## vacuum-separated ZrO$_2$ (100) slab containing 8 cation planes and constructed from the tetragonal structure (space group P42/nmc), indexed on a 3.6 × 3.6 × 5.2 Å cell, 1×2 cell, bare
one-shot HSE06 on r2SCAN+rVV10 orbitals and geometries results
remark: this method missed its lab check; it may have no barrier to the lower form; only metastable; the k-mesh can miss a band edge
ionization energy from the bulk VBM at the surface with the higher vacuum level: 7.81 eV
ionisation energy from the bulk band edge (face with the lower vacuum level): 7.39 eV

## Pca2_1 HfO$_2$ (111) slab in vacuum (3 cation layers), polar axis c, 1×2 cell, with 1 × (O²⁻ added on the positive face and O²⁻ taken off on the negative face) per 90 Å² cell
r2SCAN+rVV10 results
remark: not checked against measurements; the k-mesh can miss a band edge
ionisation potential at the positive polar surface: 6.96 eV
ionization energy of the negative polar surface: 6.76 eV
electron affinity of the positive polar surface: 2.51 eV
depth of the conduction band minimum below the vacuum level of the negative polar face: 2.30 eV
computed E$_{gap}$ (counting any surface states): 4.45 eV